1. amorphous phase of In-Ga-Zn-O with 3:2:1 cation stoichiometry, O atom (bonded to 1 In, 1 Ga and 2 Zn; to 1 Ga and 3 Zn without the defect; 2.42 Å from the defect) at an O vacancy with one H 3.5 Å away (charge -1; as H on metal; the missing O was bonded to 1 Ga and 3 Zn; the metals nearest to the vacant site are Zn at 1.5 Å, Ga at 1.7 Å, Zn at 2.0 Å, In at 3.3 Å and Ga at 3.5 Å): DFT-r2SCAN (remark: such values missed their lab check; a learned potential made the glass; metals trap two of the electrons, and in HSE06 such forms are almost never as stable as charge +1) ¹⁷O quadrupole coupling C_Q (eQV_zz/h) 2.37 MHz, electric field gradient asymmetry parameter 0.52
2. amorphous phase of In-Ga-Zn-O with 5:1:3 cation stoichiometry, O atom (bonded to 2 In and 2 Zn at 1.97 to 2.15 Å), quenched sample no. 6, free of defects: LAK on r2SCAN geometries (remark: such values missed their lab check; a learned potential made the glass) ¹⁷O quadrupole coupling C_Q (eQV_zz/h) 3.30 MHz
3. amorphous phase of In-Ga-Zn-O with 5:1:6 cation stoichiometry, In atom (bonded to 6 O; 3.44 Å from the defect) at an O vacancy (charge +2; the missing O was bonded to 2 In and 2 Zn; nearest metals In at 2.2 Å, Zn at 2.5 Å, Zn at 2.5 Å, Zn at 2.9 Å and Zn at 3.2 Å): DFT-r2SCAN (remark: such values missed their lab check, which had only other elements; a learned potential made the glass; includes a lasting rearrangement of the glass) ¹¹⁵In NMR quadrupolar coupling parameter C_Q 149 MHz, electric field gradient asymmetry parameter 0.85
4. non-crystalline In-Zn oxide of metal composition In:Zn = 1:2, O atom (bonded to 2 In and 2 Zn; 3.77 Å from the defect) at an O vacancy (charge +2; the missing O was bonded to 5 Zn; nearest metals Zn at 2.0 Å, Zn at 2.1 Å, Zn at 2.1 Å, Zn at 2.5 Å and Zn at 2.5 Å): DFT-r2SCAN (remark: such values missed their lab check; a learned potential made the glass; includes a lasting rearrangement of the glass) ¹⁷O quadrupole coupling C_Q (eQV_zz/h) -2.65 MHz, electric field gradient asymmetry parameter 0.86